Simulation summary

tetragonal niobium phosphide (001) on orthorhombic Sr2Sn(100) | r2SCAN+rVV10 with HSE06 band edges (remark: this method failed a lab check: a barrier's change between two metals on one substrate) | electron barrier: -0.0862 eV | hole barrier: 0.614 eV
cubic cadmium telluride (110) covered by NaCl-type sodium hydride (100) | r2SCAN+rVV10 with HSE06 band edges | valence offset (film less substrate): -1.32 eV | conduction offset (film less substrate): 2.28 eV
P42/mnm SnO2(100) on I41/a HfGeO4(001) | r2SCAN+rVV10 | work of separation: 0.763 J/m² | shortest distance across: 1.79 Å | interface dipole: 0.683 eV
orthorhombic Cs2P3(111) covered by tetragonal CdZnTe2(100) [zincblende (110)] | r2SCAN+rVV10 with HSE06 band edges | valence offset (film less substrate): -0.562 eV | conduction offset (film less substrate): -0.421 eV